Simulation summary

Formula, System, Method, Remark, Result
(2×1) Si(100) with one hydrogen atom chemisorbed on each atom of the surface dimers, "etch step (*Si)2(*SiH)SnF + HF(g) → (*Si)(*SiH)SnF2 + *SiH (HF breaking the Sn-Si back bond; Sn in place of the reacting Si atom), 1.18 nm² cell", transition-state theory on HSE06-D3(BJ)//r²SCAN+rVV10, r2SCAN+rVV10 missed its lab check on barriers, "log10 of the reaction rate per free site in s⁻¹ from the gas phase at 1 Torr and 25 °C -15.5; log10 of the reaction rate per free site in s⁻¹ from the gas phase at 1 Torr and 250 °C -7.5; log10 of the reaction rate per free site in s⁻¹ from the gas phase at 1 Torr and 600 °C -3.1; log10 of the forward rate constant (s⁻¹) at 25 °C, starting from the adsorbed reactant -14.2; log10 of the forward rate constant (s⁻¹) at 250 °C, starting from the adsorbed reactant -2.5; log10 of the forward rate constant (s⁻¹) at 600 °C, starting from the adsorbed reactant 3.8"
amorphous SiO2 bearing 2.1 trimethylsiloxy groups and 2.1 OH groups per nm², "etch step (*O)3Si(OSi(CH3)3) + HCl(g) → (*O)2SiCl(OSi(CH3)3) + *OH (HCl breaking the Si-O back bond), at the Si that starts bonded to O at 1.59, O at 1.61, O at 1.65 and O at 1.65 Å, whose 1.65 Å bond breaks, 1.45 nm² cell", transition-state theory on RPBE//r²SCAN+rVV10, r2SCAN+rVV10 missed its lab check on barriers; one patch of a glass that a learned potential made; one site of one small amorphous model, log10 of the reaction rate per free site in s⁻¹ from the gas phase at 1 Torr and 25 °C -29.8; log10 of the reaction rate per free site in s⁻¹ from the gas phase at 1 Torr and 250 °C -16.0; log10 of the reaction rate per free site in s⁻¹ from the gas phase at 1 Torr and 600 °C -8.5